Computed values

Crystal, Symmetry, System, Theory, Remark, Result
Si7Ge, "P-42m, #111", "point defect Ga_Si (site 3 of 3), under +2.4% of biaxial strain in the (001) plane, 1 in 28", GGA-PBEsol, -, theoretical electronic gap between occupied and empty levels 0.000 eV
GaInAsSb, P3m1, -, LDA, -, theoretical electronic gap between occupied and empty levels 0.000 eV
In2AlN3, P3m1, "neutral In vacancy (site 2 of 4), 36-atom cell", GGA-PBE, -, theoretical electronic gap between occupied and empty levels 0.000 eV
Sc2Ge2Te5, "P-3m1, #164", "point defect Sb_Te (next to 3 Ge and 3 Sc), 20% Sb", LDA (VWN), -, theoretical electronic gap between occupied and empty levels 0.000 eV
HgBrI, "P-4m2, #115", "point defect Te_Br, 25% Te", HSE06@PBE, -, theoretical electronic gap between occupied and empty levels 0.698 eV; total magnetization of the cell 1 Bohr magnetons; highest spin magnetic moment among all atomic sites 0.317 Bohr magnetons
In3AsSb2, "Cm, #8", "point defect Te_As, 1 in 5", r2SCAN+rVV10, -, theoretical electronic gap between occupied and empty levels 0.000 eV
tetragonal MgF2, -, "point defect V_Mg⁰, 24-atom cell", r²SCAN, -, theoretical electronic gap between occupied and empty levels 0.000 eV
W4S7Te, "P3m1, #156", "point defect V_W⁰ (site 3 of 4), 36-atom cell", LDA, -, theoretical electronic gap between occupied and empty levels 0.000 eV
HgZn2SeTe2, Cm, "Ga substituting for Hg, under +4.5% of biaxial strain in the (10-10) plane (on the ordered crystal's own axes), 1 in 4", GGA-PBEsol, -, theoretical electronic gap between occupied and empty levels 0.000 eV
Pb3SnSe4, "R-3m, #166", "point defect In_Pb (site 2 of 2), 1 in 12", GGA-PBE, "doubtful: the moment doesn't fit the electron count, so bands are partly filled on this k-mesh", theoretical electronic gap between occupied and empty levels 0.000 eV
Ga2TeSe, P-6m2, -, PBE+D4, -, theoretical electronic gap between occupied and empty levels 0.162 eV
Sb4SeTe5, "P-1, #2", "point defect V_Te⁰ (site 2 of 3), 30-atom cell", PBE+D3, -, theoretical electronic gap between occupied and empty levels 0.163 eV
PbCdTe2, "R-3m, #166", "point defect Bi_Pb, 1 in 7", optB88-vdW, -, theoretical electronic gap between occupied and empty levels 0.000 eV
Ga2PAs, "P3m1, #156", "point defect S_P, 25% S", rSCAN, -, theoretical electronic gap between occupied and empty levels 0.000 eV
InAlPSb, "P3m1, #156", "point defect V_P⁰, 36-atom cell", GGA-PBEsol, -, theoretical electronic gap between occupied and empty levels 0.000 eV
K2PdCl4, "P4/mmm, #123", "point defect V_Cl⁰, under +0.75% of biaxial strain in the (001) plane, 28-atom cell", HSEsol, -, theoretical electronic gap between occupied and empty levels 1.845 eV; total magnetization of the cell 1 Bohr magnetons; highest spin magnetic moment among all atomic sites 0.683 Bohr magnetons
GaAlBi2, "P-4m2, #115", -, optB88-vdW, -, theoretical electronic gap between occupied and empty levels 0.000 eV
MoSSe, "P-6m2, #187", "point defect Mo_S⁰, under +2% of biaxial strain in the (0001) plane, 24-atom cell", LDA, -, theoretical electronic gap between occupied and empty levels 0.029 eV
zinc-blende InSb, "F-43m, #216", "point defect In_Sb⁰, 32-atom cell", GGA-PBEsol, "doubtful: the moment doesn't fit the electron count, so bands are partly filled on this k-mesh", theoretical electronic gap between occupied and empty levels 0.000 eV
NbP, I41md, "W substituting for Nb, 1 in 18", AM05, -, theoretical electronic gap between occupied and empty levels 0.000 eV
InGaAl2N4, "P-42m, #111", "point defect In_Al⁰, 32-atom cell", r2SCAN+rVV10, doubtful, theoretical electronic gap between occupied and empty levels 2.119 eV
TiPN3, "C2/c, #15", "point defect Si_P, 1 in 8", LDA, -, theoretical electronic gap between occupied and empty levels 0.000 eV
alpha-B2O3, P3121, "neutral B interstitial, 45-atom cell", HSE06@PBE, -, theoretical electronic gap between occupied and empty levels 2.319 eV; total magnetization of the cell 1 Bohr magnetons; highest spin magnetic moment among all atomic sites 0.104 Bohr magnetons
GaSb, P3m1, "Cd substituting for Ga, 1 in 18", PBE+D3, -, theoretical electronic gap between occupied and empty levels 0.000 eV